* glassy Al-B-O-N (cation ratio Al:B = 65:35, N/(N+O) = 0.42): DFT-r2SCAN (remark: a learned potential made the glass) dielectric constant κ (static) 7.99
* amorphous In81Ge13Zn6 oxide: DFT-r2SCAN (remark: a learned potential made the glass) dielectric constant κ (static) 14.6
* glassy Ge–As–Se (15 at.% Ge, 35 at.% As and 50 at.% Se): DFT-r2SCAN (remark: a learned potential made the glass) dielectric constant κ (static) 10.7
* amorphous Zr43Sc29Ta18Y10 oxide: DFT-r2SCAN (remark: a learned potential made the glass) dielectric constant κ (static) 21.0
* amorphous Si55H37N8 at 2.264 g/cm³: DFT-r2SCAN (remark: a learned potential made the glass) dielectric constant κ (static) 12.1
* glassy Hf0.37Al0.33Si0.3Ox: DFT-r2SCAN (remark: a learned potential made the glass) dielectric constant κ (static) 9.82
* glassy Al-Hf-La-O-N (cation ratio Al:Hf:La = 44:40:16, N/(N+O) = 0.09): DFT-r2SCAN (remark: a learned potential made the glass) dielectric constant κ (static) 15.8
* glassy B0.53Al0.31Si0.16Ox: DFT-r2SCAN (remark: a learned potential made the glass) dielectric constant κ (static) 4.75